First-principles data

Crystal & System & Theory & Remark & Free-surface segregation energy from a substitutional site in bulk CoSi2 (negative if bound) (solute on the CoSi2 fracture surface) [eV] \\
\hline
substitutional Mo on the Si site at the Si-terminated CoSi$_{2}$(111)/Ru(0001) coincidence interface & one solute atom per 0.86 nm², matched at 7:13 surface cells, rotated by 5.2°, Ru strained by 2% and 2% & r2SCAN & not checked against measurements; an idealized interface, with no sites tried inside the Ru; the conductor would break within itself first & -0.32 \\
Mg_Si at the CoSi$_{2}$(111) (Si-terminated)/TaN(0001) (WC-type, N-terminated) coincidence interface & one solute atom per 0.86 nm², matched at 7:12 surface cells, rotated by 10.9°, TaN strained by -2.2% and -2.2% & r2SCAN & not checked against measurements; an idealized interface, with no sites tried inside the TaN; a lower structure may exist; the clean interface may be only metastable; the conductor would break within itself first; the fracture surfaces are metastable & -1.01 \\